crystal	symmetry	theory	remark	result	measured
ordered ZnSe0.875S0.125	F-43m	a calculation of effective masses (r2SCAN on HSE06's structure, without spin-orbit coupling)	-	DOS effective mass of electrons mde 0.14 m_e; valence-band DOS effective mass 2.03 m_e; average effective mass of holes 0.68 m_e; minimum CB to CB+1 separation ΔE_min around the CBM 1.09 eV; effective electron mass mn* in the direction of lowest mass 0.14 m_e; electron effective mass in the heaviest direction 0.14 m_e	-
pyroxene-type BiGaO3	-	r2SCAN+rVV10	-	DOS effective mass of electrons mde 0.36 m_e; valence-band DOS effective mass 2.48 m_e; minimum CB to CB+1 separation ΔE_min around the CBM 1.65 eV; effective electron mass mn* in the direction of lowest mass 0.34 m_e; electron effective mass in the heaviest direction 0.38 m_e; splitting between the spin-up and spin-down conduction band minima 0.00 eV	-
rocksalt-derived Mg2NbN3	C2/m	a calculation of effective masses (r2SCAN on HSE06's structure, without spin-orbit coupling)	-	DOS effective mass of electrons mde 0.51 m_e; valence-band DOS effective mass 1.32 m_e; average effective mass of holes 0.78 m_e; minimum CB to CB+1 separation ΔE_min around the CBM 1.07 eV; effective electron mass mn* in the direction of lowest mass 0.33 m_e; electron effective mass in the heaviest direction 1.29 m_e	-
wurtz-stannite Ag2CdGeS4	-	r2SCAN+rVV10	-	DOS effective mass of electrons mde 0.17 m_e; valence-band DOS effective mass 1.21 m_e; minimum CB to CB+1 separation ΔE_min around the CBM 1.12 eV; effective electron mass mn* in the direction of lowest mass 0.17 m_e; electron effective mass in the heaviest direction 0.19 m_e; splitting between the spin-up and spin-down conduction band minima 0.00 eV	-
CaY2S4	Pnma	r2SCAN+rVV10	-	DOS effective mass of electrons mde 0.59 m_e; valence-band DOS effective mass 1.31 m_e; minimum CB to CB+1 separation ΔE_min around the CBM 0.23 eV; effective electron mass mn* in the direction of lowest mass 0.29 m_e; electron effective mass in the heaviest direction 1.24 m_e; splitting between the spin-up and spin-down conduction band minima 0.00 eV	-
CaMg2P2	P-3m1	r2SCAN+rVV10, without spin-orbit coupling, at 300 K	-	DOS effective mass of electrons mde 1.63 m_e; valence-band DOS effective mass 0.63 m_e	-
2H-SiC	P6_3mc	a calculation of effective masses (r2SCAN on HSE06's structure, without spin-orbit coupling)	-	DOS effective mass of electrons mde 0.58 m_e; valence-band DOS effective mass 2.01 m_e; average effective mass of holes 1.22 m_e; effective electron mass mn* in the direction of lowest mass 0.26 m_e; electron effective mass in the heaviest direction 0.43 m_e; splitting between the spin-up and spin-down conduction band minima 0.00 eV	SiC (4H, P63mc): hole mass 1 m_e (density-of-states); SiC (phase not stated): electron mass 0.6 m_e
cubic SrSnO3	-	r2SCAN meta-GGA	-	DOS effective mass of electrons mde 0.23 m_e; valence-band DOS effective mass 5.44 m_e; minimum CB to CB+1 separation ΔE_min around the CBM 3.60 eV; effective electron mass mn* in the direction of lowest mass 0.23 m_e; electron effective mass in the heaviest direction 0.23 m_e; splitting between the spin-up and spin-down conduction band minima 0.00 eV	-
GaS	R3m	a calculation of effective masses (r2SCAN on HSE06+D3's structure, without spin-orbit coupling)	-	DOS effective mass of electrons mde 1.28 m_e; valence-band DOS effective mass 0.90 m_e; average effective mass of holes 0.48 m_e; minimum CB to CB+1 separation ΔE_min around the CBM 0.65 eV; effective electron mass mn* in the direction of lowest mass 0.42 m_e; electron effective mass in the heaviest direction 0.51 m_e	-
MgTiF6	R-3	r2SCAN+U+rVV10, without spin-orbit coupling, at 300 K	or more	DOS effective mass of electrons mde 50.00 m_e	-
ScIn3S6	R3	r2SCAN+rVV10	-	DOS effective mass of electrons mde 0.55 m_e; valence-band DOS effective mass 3.87 m_e; minimum CB to CB+1 separation ΔE_min around the CBM 0.98 eV; effective electron mass mn* in the direction of lowest mass 0.42 m_e; electron effective mass in the heaviest direction 0.91 m_e; splitting between the spin-up and spin-down conduction band minima 0.00 eV	-
ordered Mg0.5Cd0.5Se	P-4m2	a calculation of effective masses (r2SCAN on HSE06's structure, without spin-orbit coupling)	-	DOS effective mass of electrons mde 0.17 m_e; valence-band DOS effective mass 2.10 m_e; average effective mass of holes 1.02 m_e; minimum CB to CB+1 separation ΔE_min around the CBM 1.68 eV; effective electron mass mn* in the direction of lowest mass 0.17 m_e; electron effective mass in the heaviest direction 0.19 m_e	-